First-principles data

r²SCAN run on lithium tetrahydroberyllate in I-42m, no. 121 finished: hole mass (in the ab plane) = 1.4 m_e, hole mass (along c) = 0.86 m_e
r2SCAN+rVV10 run on Cs2BaPb2S4 in C2/m finished: hole mass (along b) = 0.71 m_e, hole mass (at 12° from a) = 1.3 m_e, hole mass (at 12° from the normal to the ab plane) = 7.2 m_e
r2SCAN+U run on Cu2Fe3Nb(PO4)6 in P1, no. 1 finished: hole mass (at 5° from a) = 4.8 m_e, hole mass (at 27° from [110]) = 16 m_e
r²SCAN run on Na3MnCr3S8 in R-3m, no. 166 finished: hole mass (in the ab plane) = 4.3 m_e, hole mass (along c) = 21 m_e
r2SCAN+U+rVV10 run on SrCa2MnBr8 in P2/m finished: hole mass (at 6° from [101]) = 4.7 m_e, hole mass (along b) = 9.4 m_e
r2SCAN+U+rVV10 run on manganese tetrafluoride in C2/c, no. 15 finished: hole mass (at 16° from the normal to the bc plane) = 8.7 m_e, hole mass (along b) = 18 m_e
r²SCAN run on orthorhombic perovskite sodium magnesium fluoride finished: hole mass (along b) = 11 m_e, hole mass (along a) = 11 m_e, hole mass (along c) = 14 m_e
r²SCAN run on ruthenium diselenide in Pnnm, no. 58 finished: hole mass (along a) = 0.41 m_e, hole mass (along b) = 1.1 m_e, hole mass (along c) = 2.1 m_e
r²SCAN run on Ca2HgF6 in Immm finished: hole mass (along a) = 2.1 m_e, hole mass (along b) = 3.5 m_e
r²SCAN run on Ca4Ti3O10 in Pbca, no. 61 finished: hole mass (along a) = 3.8 m_e, hole mass (along b) = 5.4 m_e, hole mass (along c) = 45 m_e
r2SCAN+U run on Fe2PdO5 in C2/c, no. 15 finished: hole mass (at 13° from c) = 2.6 m_e, hole mass (along b) = 3.3 m_e, hole mass (at 13° from the normal to the bc plane) = 4.8 m_e
r²SCAN run on KLi4TlBi2 in P4/mmm, no. 123 finished: hole mass (in the ab plane) = 1.2 m_e, hole mass (along c) = 0.039 m_e